Q: What does Meep, on r2SCAN+rVV10 give for Y₃CBi (Pm-3m)?
A: The wire-grid polarisation extinction ratio for 193 nm light is 13.0 dB and the wire-grid transmittance T at λ = 193 nm is 27 %.

Task: estimate the r2SCAN result for orthorhombic NaTaO3 (Pnma).
Answer: compression modulus 134 GPa

Q: What does r2SCAN give for Ti₂Ta₂In (I4/mmm)?
A: The net magnetic moment μ is 0.00 μ_B/atom.

Q: What does G₀W₀@r2SCAN (with r2SCAN's spin-orbit coupling added) give for BaCa₂(AsO₄)₂ (R-3)?
A: The calculated spin-orbit-corrected G0W0 minimum direct gap is 7.24 eV and the calculated direct QP gap minus fundamental QP gap (G_0W_0, SOC included) is 0.16 eV.

Task: estimate the HSE06 result for KCuTe (P6₃/mmc).
Answer: calculated smallest valence-to-conduction band separation at the same k-point 1.75 eV

Task: estimate the r2SCANh, of the electrons alone, at long wavelengths result for ferroelectric LiTaO₃.
Answer: double refraction 0.001 and refractive index 2.097
Measurements on it find a size of the birefringence of 0.006 (single crystal, at 589 nm) and a refractive index of 2.176 (single crystal, n0).

Task: estimate the a fit to the RPA's screening (on r2SCAN's bands) result for Hf(SO₄)₂ (Pnma).
Answer: screening wave vector 1.40 Å⁻¹

Task: estimate the a photodiode's simulation (drift-diffusion, with HSE06's gap and AMSET on r2SCAN's bands) result for Mg2SnSiP4 (I-4).
Answer: photodiode cut-off frequency 14.30 GHz, efficiency-bandwidth product 14.30 GHz, saturation photocurrent per unit area 1157.5 A/cm² and quantum efficiency η at λ = 213 nm 100 %

Task: estimate the r2SCAN result for the CsMgNbO₄ (111) surface (F-43m).
Answer: surface energy per unit area 0.49 J m-2

Q: What does r2SCAN+rVV10 give for Y₃Al₂Sn₂ (Immm)?
A: The formation energy from the elements is -0.70 eV/atom.

Task: estimate the r2SCAN result for Ag₂MgGeTe₄ (I-42m).
Answer: r2SCAN Boltzmann-transport lattice thermal conductivity κl along the best-conducting direction at 300 K 1.23 W/m-K and r2SCAN isotope effect P = (κ_pure − κ_nat)/κ_nat on the lattice thermal conductivity at 300 K 1.0 %

Q: What does r2SCAN, with independent particles give for 1T-TiSe₂?
A: The film k at 248 nm is 2.25 and the thin-film refractive index (n) at λ = 248 nm is 1.70.

Task: estimate the HSE06, of the electrons alone, at long wavelengths result for KLi₆TaO₆ (R-3m).
Answer: double refraction 0.027 and refractive index 1.757

Q: What does r2SCAN+DMFT at 600 K with a fixed double counting give for Mn₅Ga₃ (P6₃/mcm)?
A: The light transmittance τv (metal film, thickness 10 nm, DMFT) is 26 %, the Eg from paramagnetic DMFT optics is 0.0 eV, the ∫σ_DMFT(ω)dω/∫σ_band(ω)dω for ħω below 0.5 eV is 65 %, the DMFT-calculated linear absorption coefficient for 5000 nm light is 20.4 per μm, the reflectance at a wavelength of 5000 nm from dynamical mean-field theory is 78 % and the flat-surface solar absorptivity calculated by DMFT is 46 %.

Q: What does r2SCAN give for the (631) surface of Nb8Os (I4/mmm)?
A: The surface energy per unit area is 2.71 J m-2.

Q: What does r2SCAN+U give for Ba₃Mn₂RuO₉ (R3m)?
A: The density is 6.34 g cm⁻³ and the E_hull (compound itself excluded from the hull) is 12 meV/atom.

Task: estimate the HSE06 result for NaGaSi₂O₆ (C2/c).
Answer: calculated smallest valence-to-conduction band separation at the same k-point 6.56 eV and calculated band gap including spin-orbit coupling 6.45 eV

Task: estimate the r2SCAN result for In₂TeS₄ (I4/m).
Answer: net magnetic moment μ 0.00 μ_B/atom

Task: estimate the r2SCAN result for CuAs (P6₃/mmc).
Answer: relative spread of the superconducting gap over the Fermi surface (r2SCAN, with any SOC correction) 38 %, London magnetic penetration depth of the defect-free crystal (r2SCAN plus any SOC correction) 35 nm, ξ_clean (r²SCAN, incl. spin-orbit coupling correction, if any) 130 nm, λ⟨ω²⟩ (r2SCAN, with any SOC correction) 147 meV² and logarithmic average phonon frequency ω_log in r2SCAN, including any spin-orbit correction 10.9 meV

Task: estimate the G0W0 with spin-orbit coupling result for Mg₄HgS₅ (C2/m).
Answer: calculated VBM–CBM gap 3.53 eV

Q: What does r2SCAN+DMFT at 600 K with J = 0.9 eV and a fixed double counting, paramagnetic, with an assumed rate for phonons give for Mn₃Fe (Immm) (j: 0.9, double counting: fixed, bands: r2scan, kelvin: 600)?
A: The DMFT resistivity in the paramagnetic state at 600 K is 113 μΩ-cm and the paramagnetic DMFT Seebeck coefficient at 600 K is 1 μV/K.

Task: estimate the r2SCAN+rVV10 result for the LaSnBi (130) surface (Cmcm).
Answer: surface energy per unit area 0.88 J m-2

Task: estimate the r2SCAN result for CsPtHg₃ (Pm-3m).
Answer: compression modulus 46 GPa

Task: estimate the r2SCAN+rVV10 result for Na2PdS2 (Cmc21).
Answer: formation energy from the elements -1.00 eV/atom